cubic intermetallic NbV (space group Pm-3m) | r²SCAN (remark: doubtful: it includes the strain energy of another functional's geometry) | mixing energy relative to V and Nb in the Im-3m structure 58.76 meV per atom